First-principles data

crystal; symmetry; case; functional; remark; ⁶⁷Zn Fermi contact parameter a [MHz]; ⁶⁷Zn anisotropic hyperfine constant b (A∥ = a + 2b) [MHz]
zincite (zinc(II) oxide); -; pair made of a Mg-for-Zn substitution and a vacancy on the Zn sublattice, charge -1, spin 1/2, about Cs symmetry, nucleus: Zn with 4 O at 1.92 to 2.01 Å, 2.01 Å from the atom with the most spin; DD-PBE0 on HSE06 geometries; the isotropic part lacks core polarization; -17.5; 2.27
beta-trisilicon tetranitride; -; Zn-for-Si substitution, charge -1, spin 1/2, about Cs symmetry, nucleus: Zn with 4 N at 1.91 to 1.99 Å, part of the defect, 1.99 Å from the atom with the most spin; r2SCAN on HSE06 geometries; the isotropic part lacks core polarization; -13.4; -2.62
diamond cubic Si; Fd-3m; As on Si's site next to Zn on Si's site, charge +1, spin 1, about C3v symmetry, nucleus: Zn with 3 Si at 2.43 to 2.44 Å and 1 As at 2.44 Å, part of the defect and with the most spin; DD-PBE0 on HSE06 geometries; "the ground state is unsure; probably depends on the cell's size; the isotropic part lacks core polarization"; -14.0; -4.23
indium gallium zinc oxide; P2/m; Co-for-Ga substitution, Ga and Zn ordered in rows, charge 0, spin 2, about Cs symmetry, nucleus: Zn with 4 O at 1.98 to 2.01 Å, 3.34 Å from the atom with the most spin, mean of 2 alike; PBEsol on HSE06 geometries; the isotropic part lacks core polarization; 1.93; 0.45